Simulation summary

With r2SCAN + spin-orbit coupling, we obtain for rhombohedral manganese(IV) carbonate (Mn(CO3)2) [R-3, no. 148] an orbital moments (spins along c, Mn) of -0.013 μB and an orbital moments (spins along a, Mn) of -0.014 μB.
With r2SCAN + spin-orbit coupling, we obtain for trigonal Hf2FeCu3Al2 [P3m1, no. 156] a magnetic anisotropy constant of 0.38 MJ/m³ and a magnetic anisotropy energy of 0.29 meV per magnetic atom.
Calculations on triclinic K2Os(OH)6 [P-1, no. 2] with HSE yield a theoretical band gap of 2.32 eV.
With r2SCAN+rVV10, we obtain for rhombohedral LaCo [R-3m, no. 166] a universal anisotropy index of 0.71.
Calculations on rhombohedral HgGa2SnCl8 [R-3m, no. 166] with r2SCAN+rVV10 yield a field gradient Vzz (Hg) of -1.29 ×10²¹ V/m², a field gradient's asymmetry (Hg) of 0.00, a quadrupole coupling size (Hg) of 12.0 MHz and a highest NQR line (Hg) of 6.02 MHz.
Calculations on cubic YCu7O12 [Im-3, no. 204] (at 300 kelvin) with r²SCAN yield a four phonon percent of heat carrying phonons scattering of 7 and a tunnelling percent of conductivity of 4.
With r²SCAN, we obtain for tetragonal Y4SiSb2 [I-42d, no. 122] a Curie temperature of 240 K, a mean field temperature of 336 K and a Curie Weiss temperature of 336 K.
With r²SCAN, we obtain for a neutral Ru monovacancy in yttrium ruthenate pyrochlore (under ruthenium-rich conditions) (remark: ends as Y on Ru's site beside a vacancy of Y) a formation energy of 3.80 eV.
With r²SCAN, we obtain for monoclinic yttrium dititanate (Y2Ti2O7) [C2/m, no. 12] (at 300 kelvin) a heat capacity weighted anharmonic linewidth percent of frequency of 4.6.
Calculations on a vanadium atom occupying a Zr lattice site in tetragonal BaZrN2 [P4/nmm, no. 129] (in the growth regime where the defect forms most readily) with r2SCAN with HSE06 band edges (remark: further charges may be stable) yield a formation energy with Fermi level in mid gap of 0.61 eV.
With r2SCAN+rVV10 with HSE06 band edges, we obtain for a film of Pb2ZrTiO6(100) [perovskite (110)] on Sr2Ta2O7(010) (remark: this method missed its lab check) a conduction offset (film less substrate) of 0.51 eV.
With r²SCAN, we obtain for pyrochlore Ca2Ir2O7 a width of clear window above plasmon of 0.09 eV, a plasmonic quality −ε1/ε2 at 633 nm of 0.53, a sunlight absorbed by an opaque piece of 51 % and a daylight through a 10 nm film of 87 %.